Simulation summary

tetragonal SrCeHg2 (space group P4/mmm) by PBEsol (remark: doubtful: the cell and its end members may not have kept one structure) => energy of mixing from CeHg and SrHg in the Pm-3m structure 17.63 meV/atom